Computed values

| Formula | Symmetry | Case | Theory | Result |
|---|---|---|---|---|
| Nb3Ni3Ga2 | Cmcm | - | DFT-r2SCAN | volume 14.5 Å³/atom |
| tetragonal Th2Cu2Sn | P4/mbm, No. 127 | (201) facet | RPBE | adsorption energy of O by RPBE -2.67 eV; adsorption energy of CO by RPBE -1.57 eV; adsorption energy of O less that of CO by RPBE -1.11 eV |
| rhombohedral ordered Mg0.8Hg0.2S | R3m, No. 160 | (11-20) facet | DFT-r2SCAN | surface energy 0.57 J/m2 |
| cubic Zr3Cd | Pm-3m, No. 221 | nonmagnetic calculation | r2SCAN+rVV10 | formation energy -0.09 eV/atom |
| SrPd6Cu6 | Immm | - | DFT-r2SCAN | net magnetic moment 0.00 μB/atom |
| tetragonal Ga4SnSb2Se | I-42m, No. 121 | - | DFT-HSE06 | theoretical least direct gap 0.56 eV; theoretical band gap with spin-orbit coupling 0.43 eV; density 5.35 g/cm³; energy above competing phases 45 meV/atom |
| tetragonal Cs4ZrTe4 | P42/nmc, No. 137 | - | r2SCAN+rVV10 | net magnetic moment 0.00 μB/atom |
| Sc2Rh3Ga | P-3m1 | - | DFT-r2SCAN | density 8.44 g/cm³; energy above competing phases 15 meV/atom; cohesive energy 5.57 eV/atom; states at Fermi level 0.15 per eV per atom |